Computed values

| Formula | Space group | System | Method | Work function φ [eV] |
|---|---|---|---|---|
| Pt4Rh | #87 | (101) slab, Rh-terminated, with Pt beneath | DFT-r2SCAN | 4.82 |
| AlHo2 | #62 | (001) slab, Ho-terminated, with Al beneath | DFT-r2SCAN | 3.40 |
| O17V9 | #2 | (001) slab, O-terminated, with V2O, O and O beneath | DFT-r2SCAN | 4.41 |
| Au2Ba8IrPt | #10 | (10-1) slab, terminated by 2 Ba, with 2 Ba and IrPtAu2 beneath | DFT-r2SCAN | 2.46 |
| Ge4La3Pd4 | #71 | (100) slab, Ge4La3Pd4-terminated, with Ge4La3Pd4 beneath | DFT-r2SCAN | 3.70 |
| Ca3PtSi3 | C2/m | (010) surface, ending in Ca3PtSi3 over Ca3PtSi3 | DFT-r2SCAN | 3.51 |
| InTaSe2 | P-6m2 | (10-11) surface, ending in half a plane of Se over In | DFT-r2SCAN | 4.69 |
| LaPt2Sr | #38 | (011) slab, La-terminated, with Pt beneath | DFT-r2SCAN | 2.19 |
| GeLaS3 | #14 | (001) slab, S-terminated, with GeS beneath | DFT-r2SCAN | 5.32 |
| Ba3GaO | Pnma | (010) surface, ending in BaGa over Ba | r2SCAN+rVV10 | 2.52 |
| AsCuIn2S2 | #119 | (103) slab, terminated by a half-occupied layer of In, with Cu, In and S beneath | DFT-r2SCAN | 3.78 |
| C4NZr5 | #166 | (10-11) slab, terminated by a half-occupied layer of C, with Zr and N beneath | DFT-r2SCAN | 3.71 |